crystal, case, functional, result
the gas-phase protolysis RuOF4 + (CH3)2NNH2 → RuO(CH3N(CH3)NH)F3 + HF, -, ωB97X-D3(BJ), Ru-F distance (reacting bond in the first reactant) 1.83 Å; Ru-F Mayer bond order (reacting bond in the first reactant) 0.83; Hirshfeld charge on the Ru in the first reactant 1.00 e; H-N distance (reacting bond in the second reactant) 1.01 Å; H-N Mayer bond order (reacting bond in the second reactant) 0.99
the transition state of the gas-phase protolysis RuO(NH2)2F2 + NH3 → RuO(NH2)3F + HF, singlet path, ωB97X-V, Ru-F distance (breaking bond) 2.46 Å; Ru-F Mayer bond order (breaking bond) 0.29; H-N distance (breaking bond) 1.19 Å; H-N Mayer bond order (breaking bond) 0.59; Ru-N distance (forming bond) 2.05 Å; Ru-N Mayer bond order (forming bond) 0.73
RuF₅ + HBr → RuBrF₄ + HF protolysis transition state in the gas phase, quartet spin surface, ωB97X-D3(BJ), Ru-F distance (breaking bond) 1.96 Å; Ru-F Mayer bond order (breaking bond) 0.58; H-Br distance (breaking bond) 1.57 Å; H-Br Mayer bond order (breaking bond) 0.67; Ru-Br distance (forming bond) 2.57 Å; Ru-Br Mayer bond order (forming bond) 0.70